DFT results

We ran BEEF-vdW on rev-vdW-DF2 geometries on an ordered monolayer of the phosphonic acid C8H19O3P (R-PO(OH)2 → RPO3H* + ½ H2, R = octyl) on bare WC(0001), ending in W (remark: not checked against measurements; a small difference, which magnifies errors) and found that its differential reaction energy per molecule from 3.42 to 3.90 molecules/nm² (negative = favorable) is -3.4 eV and its differential reaction energy per molecule from 3.90 to 4.55 molecules/nm² (negative = favorable) is -3.4 eV.
We ran rev-vdW-DF2 on an ordered monolayer of the phosphonic acid C2H7O3P (R-PO(OH)2 → RPO3H* + ½ H2, R = ethyl) on clean Ta(110) single-crystal surface (remark: not checked against measurements; a small difference, which magnifies errors) and found that its differential reaction energy per molecule from 3.72 to 4.35 molecules/nm² (negative = favorable) is -3.3 eV and its differential reaction energy per molecule from 4.35 to 5.21 molecules/nm² (negative = favorable) is -2.4 eV.
When an ordered monolayer of the phosphonic acid C11H23O3P (R-PO(OH)2 → RPO3H* + H*, R = undec-10-enyl, H* on a surface anion) on bare anatase TiO2(101) is calculated with rev-vdW-DF2 (remark: not checked against measurements; a small difference, which magnifies errors; at one density or more, protons moved, so the layer isn't quite the equation's product), the differential reaction energy per molecule from 3.45 to 5.17 molecules/nm² (negative = favorable) is -2.1 eV.
We ran r²SCAN+rVV10 on rev-vdW-DF2 geometries on an ordered monolayer of the alkyne C10H18 (R-C≡CH → RCC* + ½ H2, R = octyl) on clean Ag(111) single-crystal surface (remark: not checked against measurements; a small difference, which magnifies errors) and found that its differential reaction energy per molecule from 3.97 to 4.63 molecules/nm² (negative = favorable) is -1.0 eV and its differential reaction energy per molecule from 4.63 to 5.56 molecules/nm² (negative = favorable) is -0.7 eV.
We ran rev-vdW-DF2 on an ordered monolayer of the sulfonic acid C4H10O3S (R-SO3H → RSO3* + ½ H2, R = butyl) on bare Cu(100) (remark: not checked against measurements; a small difference, which magnifies errors) and found that its differential reaction energy per molecule from 3.94 to 4.51 molecules/nm² (negative = favorable) is -1.7 eV and its differential reaction energy per molecule from 4.51 to 5.26 molecules/nm² (negative = favorable) is -0.7 eV.
We ran BEEF-vdW on rev-vdW-DF2 geometries on an ordered monolayer of the thiol C10H5F17S (R-SH → RS* + ½ H2, R = 1H,1H,2H,2H-perfluorodecyl) on bare tetragonal W2N(001), of the β-Mo2N type (remark: not checked against measurements; the uncoated surface has a lower, rebuilt form; a small difference, which magnifies errors) and found that its differential reaction energy per molecule from 2.18 to 2.73 molecules/nm² (negative = favorable) is -3.2 eV and its differential reaction energy per molecule from 2.73 to 3.64 molecules/nm² (negative = favorable) is -2.5 eV.
We ran optB88-vdW on rev-vdW-DF2 geometries on an ordered monolayer of the alkyne C10H18 (R-C≡CH → RCC* + ½ H2, R = octyl) on bare Pt(111) (remark: not checked against measurements; a small difference, which magnifies errors) and found that its differential reaction energy per molecule from 3.75 to 4.28 molecules/nm² (negative = favorable) is -1.2 eV and its differential reaction energy per molecule from 4.28 to 5.00 molecules/nm² (negative = favorable) is -2.4 eV.
We ran rev-vdW-DF2 on an ordered monolayer of the thiol C6H5F9S (R-SH → RS* + ½ H2, R = 1H,1H,2H,2H-perfluorohexyl) on clean Co(0001) single-crystal surface (remark: not checked against measurements; a small difference, which magnifies errors) and found that its differential reaction energy per molecule from 2.72 to 3.17 molecules/nm² (negative = favorable) is -2.2 eV and its differential reaction energy per molecule from 3.17 to 3.81 molecules/nm² (negative = favorable) is -2.3 eV.
When an ordered monolayer of the amine C8H19N (R-NH2 → RNH2*, R = octyl) on bare Au(111) is calculated with r²SCAN+rVV10 on rev-vdW-DF2 geometries (remark: not checked against measurements; without the herringbone reconstruction; a small difference, which magnifies errors; at one density or more, not every molecule is bonded to the surface), the differential reaction energy per molecule from 3.92 to 4.58 molecules/nm² (negative = favorable) is -0.3 eV and the differential reaction energy per molecule from 4.58 to 5.49 molecules/nm² (negative = favorable) is -1.9 eV.
When an ordered monolayer of the silanetriol C11H27NO3Si (O-H* + R-Si(OH)3 → O-Si(OH)2R* + H2O, R = 11-aminoundecyl) on α-Al₂O₃(0001) (hydroxylated, 15.3 μ-OH/nm²) is calculated with rev-vdW-DF2 (remark: not checked against measurements; the silanes aren't cross-linked; a small difference, which magnifies errors), the differential reaction energy per molecule from 3.41 to 5.11 molecules/nm² (negative = favorable) is -0.1 eV.
When an ordered monolayer of the silanetriol C4H12O3Si (O-H* + R-Si(OH)3 → O-Si(OH)2R* + H2O, R = butyl) on OH-saturated 4H-SiC(0001), each outermost Si carrying one OH is calculated with optB88-vdW on rev-vdW-DF2 geometries (remark: not checked against measurements; on the hexagonally stacked one of this polytype's two terraces; the silanes aren't cross-linked; a small difference, which magnifies errors), the differential reaction energy per molecule from 3.49 to 4.07 molecules/nm² (negative = favorable) is -0.7 eV and the differential reaction energy per molecule from 4.07 to 4.88 molecules/nm² (negative = favorable) is 2.4 eV.
We ran rev-vdW-DF2 on an ordered monolayer of the sulfonic acid C18H38O3S (R-SO3H → RSO3* + H*, R = octadecyl, H* on a surface anion) on uncovered (110) surface of SnO₂ with the rutile structure (remark: not checked against measurements; sensitive to the slab's thickness; a small difference, which magnifies errors) and found that its differential reaction energy per molecule from 2.33 to 3.11 molecules/nm² (negative = favorable) is -3.2 eV.